{"formula": "gas-phase reaction PH2(vinyl) → PH3 + C2H2", "xc": "PBE0-D3(BJ)", "absolute value of the TS imaginary frequency [1/cm]": 989, "length of the C-H bond being cleaved at the first-order saddle point [Å]": 1.907, "length of the P-C bond being cleaved at the first-order saddle point [Å]": 1.748, "interatomic distance between phosphorus and hydrogen in the transition state, for the bond that forms [Å]": 1.480}